Calculated properties

Within r²SCAN, an extra Ta atom in amorphous Ta40W35Si25 (relaxed from the largest voids, mean over sites) (remark: a learned potential made the glass) is found to have a Bader charge of Ta (at the easiest hop's saddle) of 0.37 e, a Bader volume of Ta (at the easiest hop's saddle) of 15.8 Å³, a magnetic moment of Ta (at the easiest hop's saddle) of 0 μB and a distance from Ta to its nearest atom (at the easiest hop's saddle) of 2.46 Å.
Within r²SCAN on r²SCAN+rVV10 geometries, a surface Ta atom (bonded to 5 N and H; 0.7 Å below the adsorbate-free surface's top heavy atom) beside intact adsorbed Sn(NMe2)4 on clean c-TaN(100) with a distorted structure (θ = 0.65 nm⁻²) (remark: the thin slab distorts; the surface is metastable, as it has a lower form; at best metastable, as a reacted form is lower) is found to have a Bader charge of Ta (ground state) of 1.70 e and a Bader charge of Ta (with the core hole, counting its charge) of 1.19 e.
Within r²SCAN on r²SCAN+rVV10 geometries, a Ta atom (bonded to 5 Cl, and to O of the surface) of intact adsorbed TaCl5 on bare monoclinic HfO2(-111) (coverage 0.76 per nm²) is found to have a Bader charge of Ta (ground state) of 2.62 e, a Bader charge of Ta (with the core hole, counting its charge) of 2.34 e and an adsorbate's gain of Bader electrons with the core hole (which overstates the charge transfer) of 0.39.
Within r²SCAN, interstitially incorporated Ta in amorphous Si2N2O (q = 0, cell-to-cell mean) (remark: a learned potential made the glass; a saddle is unconfirmed) is found to have a Bader charge of Ta (at the transition state of migration) of 1.57 e, a net spin moment (at the transition state of migration) of 1 μB, a distance from Ta to its nearest atom (at the transition state of migration) of 2.00 Å and a strain energy of the glass (at the transition state of migration) of 8.87 eV.
Within r²SCAN, (0001) cleavage through a layer of substitutional Ta on Ru sites in Ru [P63/mmc] (Ta sheet density 15.79 nm⁻² (1 per primitive in-plane cell), no net charge, cleaved between atomic layers 2.13 Å apart, then relaxed with Ta on the surface) (remark: may be of another magnetic state) is found to have a Bader charge of Ta of 0.28 e, a shortest Ta-Ta distance of 2.704 Å and a height of Ta above the outermost host atom of 2.34 Å.
A Ta atom (bonded to 5 N at 2.08 to 2.75 Å and 1 Cl at 2.48 Å; bonded to the added Cl; in the electrode's outer plane) at Cl on O's site (2.2 Å into the monoclinic HfO2(001) from the electrode's outer plane) in a stack of monoclinic HfO2(001) between TaN(001) electrodes was studied in r²SCAN (remark: one small model of the interface; the stack has a lower, rebuilt form), where its Bader charge of Ta (ground state) equals 1.96 e.
Within r²SCAN, Ge on Zr's site next to Ta on Zr's site in monoclinic ZrO2 [P21/c] (charge -1, atom: Ta with 7 O at 1.96 to 2.27 Å, part of the defect) is found to have a Bader charge of Ta (ground state) of 2.94 e.
Within r²SCAN, an additional atom of tantalum in titanium silicide TiSi [Pnma] (Ti-site kick-out, with the displaced Ti kept in the cell) is found to have a Bader charge of Ta of 0.58 e, a magnetic moment of Ta of 0.04 μB, a relaxation volume of 26.4 Å³, a shortest Ta-Si distance of 2.49 Å and a shortest Ta-Ti distance of 2.58 Å.
Within r²SCAN on r²SCAN+rVV10 geometries, a surface Ta atom (bonded to 10 Ta, and to 2 C and Hf of the adsorbate; 0.1 Å above the adsorbate-free surface's top heavy atom) beside intact adsorbed HfCp(NMe2)3 on clean Ta(110) (θ = 0.81 nm⁻²) (remark: partly dissociated, with a bond stretched by over 18%) is found to have a Bader charge of Ta (ground state) of 0.19 e and a Bader charge of Ta (with the core hole, counting its charge) of -0.56 e.